Calculated properties

In experiments on Rb2SiF6 (Fm-3m), the density is 3.3383 g/cm³ (293 K). With PBEsol, we obtain for rubidium silicofluoride (P-3m1) a density ρ of 3.82 g/cm3.